Calculated properties

Crystal & Space group & System & Method & Net spin moment of the cell [μB] & Largest spin moment on one atom [μB] \\
\hline
trigonal Sr₃HfFe₂O₉ & P-3m1 & neutral vacant strontium site (site 2 of 2), 45-atom supercell & r2SCAN+rVV10 & 22 & 3.638 \\